Computed values

At the r2SCAN level, cubic BaSi2 shows a lowest ω_opt(Γ) (< 0 if imaginary) of 58.06 1/cm.